Simulation summary

- rhombohedral calcium tin nitride CaSnN2 in R-3m, #166, type: chalcopyrite: the RPA on a second structure type (on r2SCAN's orbitals) relative energy of the chalcopyrite form by the RPA 63 meV per atom, absolute RPA energy difference from the chalcopyrite form 63 meV per atom